compound	space group	theory	result
Y$_{2}$Pt$_{2}$Bi	P4/mbm	r²SCAN	states at the Fermi level 0.43 per eV per atom
Ba$_{3}$Rh$_{4}$Sn$_{4}$	I-43m	r²SCAN	interband ε2 (3 eV) 9.9; interband ε2 (5 eV) 4.9
SrCa2F6	I4/mmm	r²SCAN	quadrupole coupling size (Ca) 0.467 MHz; highest NQR line (Ca) 0.100 MHz
La$_{3}$SeS$_{2}$	Immm	r²SCAN+rVV10	mean Bader charge (La) 1.56 e; mean Bader charge (Se) -1.51 e; mean Bader charge (S) -1.59 e